DFT results

r²SCAN run on Cr7Ge (Pm-3) finished: K0 = 258 GPa
GGA-PBEsol run on ReTiMoS6 (P3m1) (remark: doubtful: it includes the strain energy of another functional's geometry) finished: formation energy per atom = -0.9 eV atom⁻¹